Simulation summary

CdIn₂GeSb₄ [No. 121] was studied in TM, where its calculated band gap equals 0.00 eV.